DFT results

Calculations on electrons in Pt2NiGe in Fmmm with HSE06+SOC yield a Seebeck coefficient at 600 K and a carrier concentration of 1e+18 cm⁻³ of 29 μV/K, a Seebeck coefficient at 600 K and a carrier concentration of 1e+19 cm⁻³ of 28 μV/K, a Seebeck coefficient at 600 K and a carrier concentration of 1e+20 cm⁻³ of 24 μV/K and a Seebeck coefficient at 600 K and a carrier concentration of 1e+21 cm⁻³ of -23 μV/K.